Computed values

When H2 adsorbed on a full inhibitor layer of pyrrole (bound by pyrrole → C4H4N* + ½ H2; 4.7 per nm²) on pristine W(110) (supercell area of 1.48 nm²) is calculated with r²SCAN+rVV10, the d(H_ads–W_surf), shortest is 1.84 Å, the maximum H–H bond elongation in the adsorbed molecule relative to the free molecule is 18 % and the Bader charge of the adsorbate is -0.13 e.